Crystal  Space group  System  Functional  Remark  Formation energy [eV]
NaCl-type indium monotelluride  -  neutral In vacancy defect, supercell of 32 atoms, under indium-rich conditions  MACE-MPA-0 (machine-learned potential)  -  0.41
In3GaP4  I-42m  neutral In interstitial, 32-atom cell, from the pure elements  DFT-LDA  doubtful: it includes the strain energy of another functional's geometry  3.07
HgNaSe  C2/m  neutral Hg vacancy defect, 24-atom host supercell, chemical potentials taken from the elemental phases  HSE  doubtful: the cell, or its vacuum, may be too small for this result  1.06
Ag₃Ca₄Rh  R3̄m  neutral Ag vacancy defect (next to 3 Ag, 8 Ca and 3 Rh), 32-atom host supercell, chemical potentials taken from the elemental phases  r²SCAN+D3(BJ)-ATM  -  0.49
Ag₃Au  I4/mmm  neutral Ag vacancy defect (site 1 of 2), supercell of 32 atoms, under gold-rich conditions  PET-OMAD-S (machine-learned potential)  -  0.94
MoCuAl2  Cmmm  neutral Al-on-Mo antisite, 32-atom cell, from the pure elements  r²SCAN+rVV10  -  0.17
AsGe₂Ni₉  P4/mmm  neutral As vacancy defect, 48-atom host supercell, chemical potentials taken from the elemental phases  r²SCAN  -  2.22
As₂Ni₅  C2/c  neutral Ni vacancy defect (13-fold site), supercell of 28 atoms, under nickel-rich conditions  r²SCAN+rVV10  -  0.33
AgC₄NH₃I  P1̄  neutral I vacancy defect, 60-atom host supercell, chemical potentials taken from the elemental phases  r²SCAN+rVV10  doubtful: it includes the strain energy of another functional's geometry  3.13
Al₅Rh₆Ti  Cmmm  neutral Al vacancy defect (site 3 of 3), 36-atom host supercell, chemical potentials taken from the elemental phases  r²SCAN  -  2.03
Sc₃Y₅  P4mm  neutral Sc self-interstitial, supercell of 32 atoms, under scandium-rich conditions  GGA-PBEsol  -  1.50
Ge₂MoSi₂W  Amm2  neutral Mo vacancy defect, 36-atom host supercell, chemical potentials taken from the elemental phases  GGA-PBEsol  -  2.80
CSi₆  R3m  neutral Si self-interstitial, supercell of 42 atoms, under silicon-rich conditions  SCAN+rVV10  doubtful: it includes the strain energy of another functional's geometry  0.51
Au₂Bi₄Rh  C2/m  neutral antisite Rh on the Au sublattice (next to 2 Au and 6 Bi), 28-atom host supercell, chemical potentials taken from the elemental phases  HSE  doubtful: it includes the strain energy of another functional's geometry  -0.17
Se₄Ta₂Te₂W  P3m1  neutral Te vacancy defect (site 2 of 2), 36-atom host supercell, chemical potentials taken from the elemental phases  HSE  doubtful: it includes the strain energy of another functional's geometry  2.37
Pd₄Sb₂Y  P4₂/mnm  neutral Pd vacancy defect, 28-atom host supercell, chemical potentials taken from the elemental phases  PET-OMAD-S (machine-learned potential)  -  1.05
In₇P₂Sb₅  P1  neutral P vacancy defect (site 1 of 2), 28-atom host supercell, chemical potentials taken from the elemental phases  GGA-PBEsol  -  2.00
CNO₂Y₄  I4/mmm  neutral Y vacancy defect (next to 1 C, 1 N and 4 O), 32-atom host supercell, chemical potentials taken from the elemental phases  GGA-PBEsol  -  2.96
O₆RuScSr₂  R3̄  neutral antisite Sc on the Sr sublattice, 30-atom host supercell, chemical potentials taken from the elemental phases  r²SCAN  not the ground state  -0.47
CdMg₃O₆Sn₂  Pm  neutral O vacancy defect (site 4 of 6), 24-atom host supercell, chemical potentials taken from the elemental phases  MS1  doubtful: it includes the strain energy of another functional's geometry  4.86
In3GaPSb3  P1  neutral Ga-on-Sb antisite (next to 4 In), 32-atom cell, from the pure elements  OFR2  doubtful: it includes the strain energy of another functional's geometry  1.46
Nb₂S₈SnTi  -  neutral Nb vacancy defect (site 1 of 2) in a sheet, 36-atom host supercell, chemical potentials taken from the elemental phases  HSE  doubtful: it includes the strain energy of another functional's geometry  3.78
C₈HfMo₄Ti₃  P2/m  neutral antisite Hf on the Ti sublattice (site 2 of 2), 32-atom host supercell, chemical potentials taken from the elemental phases  AM05  doubtful: it includes the strain energy of another functional's geometry  -0.16
CuGePSe  R3m  neutral antisite P on the Se sublattice, 28-atom host supercell, chemical potentials taken from the elemental phases  N12  doubtful: it includes the strain energy of another functional's geometry  0.69